scheelite lanthanum orthoniobate, +1.5% uniaxial strain along [001]; SOGGA; E(ε) − E(0) 1.054 meV per atom; uniaxial normal stress (compression negative) 1.893 GPa
Y6MoO12 in R-3, +3% uniaxial strain along [11-20]; PBEsol; E(ε) − E(0) 5.582 meV per atom; uniaxial normal stress (compression negative) 4.383 GPa
zinc-blende beryllium monosulfide in F-43m, -1% biaxial strain in the (111) plane; PET-OMat-S (machine-learned potential); E(ε) − E(0) 2.055 meV per atom; mean in-plane stress (negative in compression) -2.316 GPa
Sr2CaPbTe4 in P2/m, +1.5% uniaxial strain along [001], other dimensions held; LDA; E(ε) − E(0) 1.732 meV per atom; uniaxial normal stress (compression negative) 1.090 GPa